formula & space group & case & functional & remark & result \\
\hline
DyCu2Pb & Fm-3m & - & HSE06 & - & density of states within about 0.2 eV of the Fermi energy 1.700 states/eV per atom; degree of spin polarisation around E$_F$ -86.71 %; maximum atom-resolved spin moment 4.943 μ_B \\
Ta$_8$Ru & #139 & +3% equibiaxial strain in (100) & PBEsol & - & density of states within about 0.2 eV of the Fermi energy 0.982 states/eV per atom; ΔE vs. the undeformed cell 27.63 meV atom⁻¹; mean biaxial stress (tension positive) 8.548 GPa \\
BaZnPb2 & I4/mmm & +0.5% uniaxial strain along [110] & PBEsol & - & density of states within about 0.2 eV of the Fermi energy 0.475 states/eV per atom; ΔE vs. the undeformed cell 0.084 meV atom⁻¹; applied uniaxial stress (σ > 0 for tension) 0.228 GPa \\
Lu3ScGe4 & Cm & +2% biaxial strain in the (010) plane, other dimensions held & rev-vdW-DF2 & - & density of states within about 0.2 eV of the Fermi energy 0.466 states/eV per atom \\
Co$_2$Pt$_2$Ni$_3$ & #8 & - & BEEF-vdW & - & density of states within about 0.2 eV of the Fermi energy 1.092 states/eV per atom; degree of spin polarisation around E$_F$ -73.47 %; maximum atom-resolved spin moment 1.857 μ_B \\
Ba$_4$Mg$_3$Li & #123 & - & AM05 & - & density of states within about 0.2 eV of the Fermi energy 0.988 states/eV per atom \\
PdAu3Sn6 & P3m1 & -1.6% biaxial strain in the (0001) plane & PBEsol & doubtful: the average over energy may be far from the value at the Fermi level itself, and can even change the other way & density of states within about 0.2 eV of the Fermi energy 0.422 states/eV per atom \\
MoVS$_3$Se & #6 & - & HSE06 & - & density of states within about 0.2 eV of the Fermi energy 0.227 states/eV per atom \\